Computed values

| compound | space group | functional | intraband plasma frequency [eV] | root-mean-square Fermi velocity [×10⁵ m/s] | λ × ρ_0 [×10⁻¹⁶ Ω m²] | lowest free-carrier plasma energy [eV] | maximum plasma frequency [eV] | resistivity × MFP along the best axis [×10⁻¹⁶ Ω m²] |
|---|---|---|---|---|---|---|---|---|
| Pd₈AlBi₂ | C2/m | DFT-r2SCAN | 4.13 | 5.68 | 17.3 | 3.94 | 4.39 | 15.3 |
| SrCa2Al2Ge2 | Immm | DFT-r2SCAN | 2.58 | 5.22 | 39.0 | 0.91 | 3.25 | 23.0 |
| Pd₆Ag₅Bi | Cmmm | DFT-r2SCAN | 4.40 | 6.60 | 18.0 | 3.73 | 5.01 | 14.9 |
| Ni₆IrPd | P4/mmm | DFT-r2SCAN | 5.72 | 3.62 | 7.24 | 5.44 | 5.86 | 6.58 |
| PdHBr₄ | C2/c | r2SCAN+rVV10 | 0.98 | 1.93 | 104 | 0.82 | 1.18 | 84.9 |
| Ti₃MoB₄ | Pm | DFT-r2SCAN | 3.58 | 3.57 | 14.9 | 2.59 | 4.81 | 8.58 |
| AgAl₄ | I4/m | DFT-r2SCAN | 9.49 | 13.2 | 7.63 | 9.09 | 10.23 | 6.55 |
| VCuGaAl | Pmmm | DFT-r2SCAN | 4.15 | 5.63 | 18.0 | 4.10 | 4.24 | 17.0 |